Simulation summary

formula	symmetry	case	method	remark	formation energy from the elements [eV atom⁻¹]
tetragonal MnInGe	P4/nmm, tetragonal	-	WC	doubtful: it includes the strain energy of another functional's geometry	0.03
NaCrS2	P-3m1	-	PBEsol	-	-0.94
tetragonal Ta4HfC4P	I4/mmm, tetragonal	-	MACE-MPA-0 (machine-learned potential)	-	-0.58
monoclinic MgSiS3	C2/c, monoclinic	-	SevenNet-l3i5 (machine-learned potential)	-	-0.90
hexagonal Ni3CaSi2	P6/mmm, hexagonal	-	r2SCAN	-	-0.59
CrPd4Au3	I4/mmm	spins ferromagnetic	r²SCAN-L	-	-0.10
tetragonal RuFe2Cr	P4mm, tetragonal	-	PBEsol	not the ground state	0.11
orthorhombic Ti4Pb3SrO12	Amm2, orthorhombic	-	PBEsol	-	-2.58
trigonal Zr6N6TeS2	P-31m, trigonal	-	HSE06	-	-1.73
Pb4SnS3Se2	I4/mmm	-	WC	doubtful: it includes the strain energy of another functional's geometry	-0.59
trigonal WSi4C5	P3m1, trigonal	-	HSE06	doubtful: it includes the strain energy of another functional's geometry	-0.03
monoclinic PNO2Br6	C2/m, monoclinic	-	rev-vdW-DF2	-	-0.25
tetragonal GaIn2BSb4	I-42m, tetragonal	-	r²SCAN+SOC	-	0.02
trigonal Sn3VSSe7	P3m1, trigonal	-	r²SCAN+D3(BJ)	-	-0.52
rhombohedral SnMg3SeTe3	R3m, rhombohedral	-	HSE06	doubtful: it includes the strain energy of another functional's geometry	-0.84
cubic ZnKRbTe	F-43m, cubic	-	PET-MAD-S 1.6 (machine-learned potential)	-	-0.64
rhombohedral AuBa2O2I	R-3m, rhombohedral	-	r2SCAN	-	-2.17
tetragonal NiCuRh4W2	P4/nmm, tetragonal	-	MACE-MPA-0 (machine-learned potential)	-	-0.17
cubic TiY3N	Pm-3m, cubic	-	PBEsol	doubtful	-0.51
tetragonal PtCo4Ir3	P4mm, tetragonal	-	LDA	-	0.08
monoclinic TiMoSSe3	Pm, monoclinic	-	MACE-MPA-0 (machine-learned potential)	doubtful: it includes the strain energy of another functional's geometry	-0.83
hexagonal Al4Ti5	P63/mcm, hexagonal	-	PBEsol	-	-0.34
tetragonal Pt9FeCr2	P4/mmm, tetragonal	-	PBEsol	-	-0.21
monoclinic Sn2Mg2Rb3Cs	Pm, monoclinic	-	PET-OMAD-S (machine-learned potential)	-	-0.16
monoclinic W8Ta2Al	C2/m, monoclinic	-	PET-MAD-S 1.6 (machine-learned potential)	-	-0.01
monoclinic CdZnMg2O4	C2/m, monoclinic	-	mBEEF	-	-2.09
orthorhombic AlCuNiAg	Pmmm, orthorhombic	-	PBEsol	-	-0.18
orthorhombic Sb2S2Se	Pnnm, orthorhombic	-	LDA	doubtful: it includes the strain energy of another functional's geometry	-0.25
rhombohedral BiTiCa2Se6	R-3, rhombohedral	-	PBEsol	-	-1.05
trigonal YHBrI	P-3m1, trigonal	-	HSE06+D3(BJ)	-	-1.79
tetragonal GaInY2	P4/mmm, tetragonal	-	HSE06	doubtful: it relaxed to a cell whose proportions differ from the given one's by over 8%	-0.63
tetragonal Au4ScAs2	P42/mnm, tetragonal	-	PBEsol	-	-0.16